Calculated properties

Within DFT-LDA, the (11-20) surface of WC-type ZrSe in P-6m2 (15.9 Å film) is found to have a WF of 3.77 eV.
BaSrNb4O12 in #10 was studied in SevenNet-0 (machine-learned potential), where its heat of formation equals -2.79 eV per atom.
Within DFT (PBEsol), a (110)-cut slab of La3Zn2Al (roughly 13 angstroms thick) is found to have a WF of 3.10 eV.
TiPt2Cu in #139 was studied in PET-OMat-S (machine-learned potential), where its bulk modulus equals 203 GPa.
The (110) surface of Mg3Au4Zn in P4/mmm (9.2 Å film) was studied in HSE06 hybrid DFT, where its WF equals 4.24 eV.
Within HSE06 hybrid DFT, Ag6BiPSe8 in F-43m (remark: doubtful: it includes the strain energy of another functional's geometry) is found to have an alloy formation enthalpy from the P-43m parent compounds Ag3BiSe4 and Ag3PSe4 of 19.83 meV/atom.
The (010) face of CrIr5 in #65 (17.0 Å thick film) was studied in HSE06 hybrid DFT (remark: doubtful), where its WF equals 5.42 eV.
Neutral H in an interstitial position (H_{i}) in HfW2TiO8 in #35 (24-atom cell, μi = μi(pure element)) was studied in r2SCAN meta-GGA, where its formation energy E_f equals 1.08 eV.
Within DFT (PBEsol), substitutional Mg on the Pd site (Mg_{Pd}) in C11b Ti2Pd (1 out of 9) is found to have an electronic DOS in a window of about ±0.4 eV centered on the Fermi energy of 0.804 states/eV per atom.
The (100) face of CaFeNiSi2 in #119 (11.6 Å thick film) was studied in HSE06 hybrid DFT, where its electronic DOS in a window of about ±0.2 eV centered on the Fermi energy equals 0.307 states/eV per atom, its electron spin polarization in an energy window around EF equals 46.49 % and its largest local spin magnetic moment μ_spin equals 2.828 μB.
Within vdW-DF3-opt2, S substituting for N in Y4CNSe2 in P2/m (1 in 4) is found to have an electronic DOS in a window of about ±0.4 eV centered on the Fermi energy of 0.280 states/eV per atom.
Within DFT (PBEsol), the (11-20) face of AlB2-type ScZn2 (4.3 Å thick film) is found to have a surface energy σ of 1.54 J/m^2.
Substitutional Pb on the vanadium site (Pb_{V}) in scheelite-type ScVO4 (10% Pb doping) was studied in DFT (PBEsol), where its total spin magnetic moment of the cell equals 1 μB and its largest local spin magnetic moment μ_spin equals 0.088 μB.
A neutral Li interstitial in Pb4S3Se in P-1 (32-atom cell) was studied in r2SCAN meta-GGA, where its maximum displacement of a host atom from its unrelaxed position equals 0.344 Å.
A neutral Ga vacancy defect (Vac_{Ga}) (site 1 of 4) in Ga4Al2N5P in #8 (36 atoms per supercell) was studied in r²SCAN+D4 (remark: doubtful: the moment doesn't fit the electron count, so bands are partly filled on this k-mesh), where its total spin magnetic moment of the cell equals 1.186 μB and its largest local spin magnetic moment μ_spin equals 0.429 μB.
Within optB88-vdW, the (0001) face of La2Pd6P in #166 (22.6 Å thick film) is found to have an electronic DOS in a window of about ±0.2 eV centered on the Fermi energy of 0.509 states/eV per atom.
Within r2SCAN meta-GGA, a sheet of ZrTeHI (remark: doubtful) is found to have an EA of 2.76 eV.
Substitutional Sb on the S site (Sb_{S}) (site 1 of 3) in MgZn5S3Te3 in #156 (1 out of 9) was studied in r2SCAN meta-GGA, where its theoretical width of the largest electronic gap close to EF equals 0.795 eV and its theoretical E_gap (HOMO-LUMO) equals 0.000 eV.
Within GW (G₀W₀@r²SCAN), a neutral Se-on-S antisite (site 2 of 3) in In8Te2Se3S3 in Pm (32-atom cell) is found to have a theoretical width of the largest electronic gap close to EF of 1.278 eV and a theoretical E_gap (HOMO-LUMO) of 1.278 eV.
Substitutional In on the Ge site (In_{Ge}) in Ca2GeO4 in #70 (1 out of 4) was studied in HSE12, where its theoretical width of the largest electronic gap close to EF equals 4.033 eV, its theoretical E_gap (HOMO-LUMO) equals 1.169 eV, its total spin magnetic moment of the cell equals 1 μB and its largest local spin magnetic moment μ_spin equals 0.238 μB.
TaTe3 in #11 was studied in PET-MAD-S 1.6+D3(BJ) (machine-learned potential), where its Voigt–Reuss–Hill shear modulus equals 21.80 GPa, its E_VRH equals 54.53 GPa and its VRH Poisson's ratio equals 0.251.
The (110) face of K2Li2SnTe4 in #42 (13.0 Å thick film) was studied in r2SCAN meta-GGA (remark: doubtful: it includes the strain energy of another functional's geometry), where its surface energy σ equals 0.23 J/m^2.
Within r2SCAN meta-GGA, substitutional Co on the Fe site (Co_{Fe}) in Cs2RbFeF6 in #225 (1 out of 4) (remark: doubtful: the run may have ended in a false, metastable or unconverged electronic or spin state) is found to have a theoretical width of the largest electronic gap close to EF of 2.375 eV and a theoretical E_gap (HOMO-LUMO) of 2.375 eV.
Substitutional Sc on the Hf site (Sc_{Hf}) in Hf2Fe3Al in #194 (1 out of 12) was studied in r2SCAN meta-GGA, where its electronic DOS in a window of about ±0.4 eV centered on the Fermi energy equals 0.628 states/eV per atom, its electron spin polarization in an energy window around EF equals -15.46 %, its total spin magnetic moment of the cell equals 24.45 μB and its largest local spin magnetic moment μ_spin equals 2.118 μB.